DFT results

Crystal  Symmetry  Method  Result
Na3NpZr2S6  C2/m, No. 12  DFT (r2SCAN)  formation energy from the elements -1.78 eV atom⁻¹
C18H8BrClF2O3  P-1, No. 2  r2SCAN+rVV10 shifted to the HSE06 gap  photon energy hν at the 1 per micron onset of direct absorption 2.94 eV; calculated energy difference ΔE (absorption onset minus band gap) 0.05 eV; photon energy hν at the 10 per micron onset of direct absorption 3.27 eV; α at 589 nm (direct transitions only) 0.00 per μm; photovoltaic efficiency limit of a 0.5 μm film from direct optical transitions 5.3 %